| Crystal | Case | Theory | Result |
|---|---|---|---|
| one In atom on free-standing pristine monolayer 1H-MoS2, at 4% biaxial tension | at the transition state for passing through | r2SCAN+rVV10 | deformation energy of the sheet 5.93 eV |
| one He atom on free-standing graphene with a divacancy rebuilt as three pentagons and three heptagons | at the transition state for passing through | r2SCAN+rVV10 | sheet deformation energy 0.53 eV; total spin moment Ms 0.00 μB |